We ran r²SCAN on HfVW [Imma] (face: (0 0 1), rich: Hf) and found that its E_surf of the energetically preferred (001) termination in the Hf-rich limit is 2.50 J m⁻² and its work function Φ of the lowest-energy (001) surface termination at the Hf-rich limit is 3.48 eV.